[PET-MAD-S 1.6 (machine-learned potential)] β-PdBi: heat of formation = -0.3 eV atom⁻¹
[DFT-HSE06] ScYO₃ in No. 155: calculated lowest direct bandgap = 6.298 eV
[HSE06@PBE] ordered Si₀.₅Ge₂.₅N₄ in No. 166, applied [11-20]–[1-100] shear of +4.5%: calculated lowest direct bandgap = 3.012 eV
[LAK] TaHfSr₂O₆ in No. 123 (remark: doubtful: it includes the strain energy of another functional's geometry): heat of formation = -3.4 eV atom⁻¹
[DFT (LDA)] ordered W₀.₃₇₅Mo₀.₆₂₅N in No. 187: calculated E_gap = 0.0 eV
[SCAN] willemite-II Si₃N₄: calculated E_gap = 4.7 eV [measured: Si3N4 (amorphous): band gap 5.0 eV (298 K)]
[DFT (LDA)] ordered In₀.₇₅Al₀.₂₅P₀.₅Sb₀.₅ in No. 160: calculated E_gap = 0.0 eV
[DFT (LDA)] AgLi₄F₅ in No. 166, +1% equibiaxial strain in (0001): volume per atom = 9 Å3/atom